Simulation summary

Within DFT (r2SCAN), monoclinic Ag₄CdHgSe₂Si₂Te₆ (space group Cm) is found to have an orientationally averaged effective hole mass (harmonic average) of 0.536 mₑ and a mixing energy relative to Ag₂CdSiSeTe₃ and Ag₂HgSiSeTe₃ in the P1 structure of 1.058 meV/atom. Within DFT (r2SCAN), MgCdZnSe2S (space group C2) is found to have an orientationally averaged effective hole mass (harmonic average) of 0.425 mₑ. Within HISS, an atomically thin sheet of monoclinic CuC₄N₂H₄Cl₂ (space group C2/m) (1 monolayer) is found to have an orientationally averaged effective hole mass (harmonic average) of 1.049 mₑ and a largest single-site spin moment (m_max) of 0.724 μ_B. Within hybrid DFT (HSE06), monoclinic Ag₂Al₂CdHg₃S₈ (space group C2) is found to have an orientationally averaged effective hole mass (harmonic average) of 0.421 mₑ and a mixing energy relative to AgCd₂AlS₄ and AgHg₂AlS₄ in the Ama2 structure of -1.648 meV/atom. orthorhombic gallium aluminum antimonide GaAlSb₂ (space group Pmn2₁) was studied in DFT (r2SCAN), where its orientationally averaged effective hole mass (harmonic average) equals 0.160 mₑ. Within DFT-PBEsol, orthorhombic rubidium gallium fluoride RbGa₂F₇ (space group Cmmm) (remark: doubtful) is found to have an orientationally averaged effective hole mass (harmonic average) of 3.566 mₑ. orthorhombic Al₂GeO₅ (space group Pnnm) was studied in PBEsol+D3(BJ), where its orientationally averaged effective hole mass (harmonic average) equals 2.739 mₑ. Within WC, monoclinic Al₃GaP₂Sb₂ (space group Cm) is found to have an orientationally averaged effective hole mass (harmonic average) of 0.186 mₑ.